Simulation summary

According to r²SCAN+U, CrIn3F6 (space group R-3) has a mean on site force constant (In) of 48 N/m, a mean on site force constant (Cr) of 419 N/m and a mean on site force constant (F) of 90 N/m. At the DFT-r2SCAN level, Mg4CaS5 (space group C2/m) shows a mean on site force constant (Ca) of 116 N/m, a mean on site force constant (Mg) of 72 N/m and a mean on site force constant (S) of 106 N/m. At the r²SCAN+U level, PdMnSr2O6 (space group R-3) shows a mean on site force constant (Sr) of 128 N/m, a mean on site force constant (Mn) of 277 N/m, a mean on site force constant (Pd) of 443 N/m and a mean on site force constant (O) of 156 N/m. According to DFT-r2SCAN, NaHF2 (sodium bifluoride) (space group R-3m) has a mean on site force constant (Na) of 65 N/m, a mean on site force constant (H) of 104 N/m and a mean on site force constant (F) of 136 N/m.